Simulation summary

Compound & Space group & System & Method & Remark & Volume per atom [Å³ per atom] \\
\hline
Pd₃Al₂Sn₃ & R3̄m, #166 & - & GGA-PBEsol & - & 18 \\
Ta₅Nb₅Mn₂ & Pmm2, #25 & Pmm2 atomic arrangement with 52% mixed pairs & MACE-MPA-0 (machine-learned potential) & - & 17 \\
Zn₂SSe & P3m1, #156 & - & PET-MAD-S 1.6 (machine-learned potential) & - & 21 \\
Mn7Ru & I4/mmm & - & MACE-MPA-0 (machine-learned potential) & not the ground state & 12 \\
PbCu3O2Se2 & Fmm2 & - & GGA-PBEsol & - & 19 \\
LiIrNiGa & F4̄3m, #216 & - & HSE06 hybrid DFT & - & 12 \\
CaSr₄O₅ & C2/m, #12 & - & GGA-PBEsol & - & 16 \\
InAl₅N₆ & P3m1, #156 & -1% (0001) biaxial strain & GGA-PBEsol & - & 11 \\
ZrTiPd2Si2 & R3m & +2.4% biaxial strain in the (11-20) plane & r2SCAN-L & - & 18 \\
YLuBi₂ & P4/mmm, #123 & - & DFT-LDA & - & 29 \\
Hf2N2Se & P63/mmc & -1.6% biaxial strain in the (0001) plane & GGA-PBEsol & - & 14 \\
BaSrZr₂O₆ & P4/mmm, #123 & - & PET-OMAD-S (machine-learned potential) & - & 14 \\